Simulation summary

WC run on rock-salt MgSe [Fm-3m], (110) surface, 5.8 Å film (remark: doubtful: the gap is so narrow that the bands may be crossed or inverted) finished: calculated E_gap = 0.09 eV [expt.: bulk MgSe (zinc blende, F-43m): band gap = 4.05 eV (300 K)]